Calculated properties

| Compound | Case | Theory | Remark | E_B(Hf 4f7/2) (adsorbate-free surface E_vac = 0, calibrated to one experimental line) [eV] |
|---|---|---|---|---|
| clean (001) face of HfO2 in the monoclinic phase | surface Hf atom (bonded to 5 O and H; 0.9 Å below the adsorbate-free surface's top heavy atom) beside reacted trisilylamine (split into H8NSi3 (on Hf and O) and H (on Hf)), surface concentration Γ = 0.95 nm⁻² | r2SCAN ΔSCF on r2SCAN+rVV10 geometries | its lab check passed, but had no case like this; the surface is metastable, as it has a lower form; its calibration, in a metal, may not carry over; other products may be lower; less sure for a transition metal in a compound | 21.84 |